Calculated properties

Calculations on tetragonal cesium iron arsenide (CsFe₂As₂) (space group I4/mmm) with r2SCAN+rVV10 yield a formation energy of -0.4 eV per atom.
With r2SCAN, we obtain for trigonal lutetium gallium tungsten oxide (LuGaWO₆) (space group P312) a formation energy of -2.7 eV per atom.
With r2SCAN+rVV10, we obtain for Bi (space group Im-3m) a formation energy of 0.2 eV per atom.
With HSE06, we obtain for orthorhombic cesium lutetium fluoride (CsLu₂F₇) (space group Cmmm) a formation energy of -4.0 eV per atom.
With HSEsol, we obtain for trigonal cadmium chloride (CdCl₂) (space group P-3m1) a formation energy of -1.3 eV per atom. Experimentally, CdCl2 (R-3m) has a formation enthalpy of -391.5 kJ/mol (298 K).
With PBE, we obtain for orthorhombic titanium nickel phosphide (TiNiP) (space group Pnma) a formation energy of -1.1 eV per atom.
Calculations on monoclinic sodium vanadium tungsten oxide (NaVW₂O₈) (space group P2/c) with r2SCAN+U yield a formation energy of -2.3 eV per atom.
With r2SCAN+rVV10, we obtain for FeCoPt2 (space group P4/mmm) a formation energy of -0.2 eV per atom.